At the MVS level, Hf3Se in I-4 shows a density of states within about 0.4 eV of the Fermi level of 0.532 states/eV per atom.

According to r²SCAN, MoNi₃ in P6₃/mmc has a lattice constant a of 5.030 Å and a lattice constant c of 4.229 Å.

At the HSE level, Mg2ZnV2O8 in C2/m shows a density of 3.986 g/cm³, a mean distance to the nearest neighbour of 1.782 Å, a lattice constant a of 9.788 Å, a lattice constant b of 6.050 Å, a lattice constant c of 5.749 Å and a β of the conventional cell of 122.7 °.

At the r2SCAN+rVV10 level, a Ga_In⁰ center (site 3 of 4) in Al₂GaIn₄N₇ in Cm (pure-element reservoirs, 28-atom supercell) shows a formation energy of -1.04 eV.

According to PET-OMat-S (machine-learned potential), Ti6HfCN6 in R3m has a formation energy of -1.65 eV/atom.

At the MGGAC level, a free-standing 2D crystal of Br₂S₂Zr in P-1 (2 ML) shows a calculated band gap of 1.94 eV.

According to GGA-PBEsol, a neutral C-on-Si antisite (next to 3 C and 1 Ge) in Si4C3Ge in Pm (32-atom cell, from the pure elements) (remark: doubtful: a reported test of magnetic order or of stability may not show what is said of it) has a formation energy of 1.95 eV.

At the DFT-LDA level, Cu₃KNa₂P₂ in R-3m shows a calculated widest gap near the Fermi level of 0.580 eV and a calculated gap between filled and empty levels of 0.580 eV.

According to vdW-DF-cx, a free-standing 2D crystal of Cl₂Se₂Th in C2/m (2 ML) has an ionization energy of 5.88 eV.

According to CAM-B3LYP, a La_Y center (site 3 of 3) in N₆ScY₅ in C2/m (1/15 substitution) has a calculated widest gap near the Fermi level of 3.879 eV and a calculated gap between filled and empty levels of 3.879 eV.

At the HSE level, the (110) surface of HfTi4C5 in I4/m (9.8 Å film) shows a work function of 4.38 eV.

At the PET-OMat-S (machine-learned potential) level, Nb₂Si₈TiZr in C222 shows a volume of 15.1 Å³/atom.

According to HSE, a V_Cu⁰ center in Ag₇Cu in I4/mmm (silver-rich, 32 atoms/cell) (remark: doubtful: it includes the strain energy of another functional's geometry) has a formation energy of 0.85 eV.

At the r²SCAN level, GaIn₅Pt₁₀ in P2/m shows a transverse speed of sound in a polycrystal of 1.583 km/s and an elastic Debye temperature of 209.2 K.

At the r2SCAN+D3(BJ)+SOC level, a free-standing 2D crystal of BiInS in C2/m (1 ML) shows an electron affinity of 3.50 eV.

According to HSE, P substituting for Sb in SrYSb in I4/mmm (25% P) has a density of states within about 0.4 eV of the Fermi level of 0.768 states/eV per atom.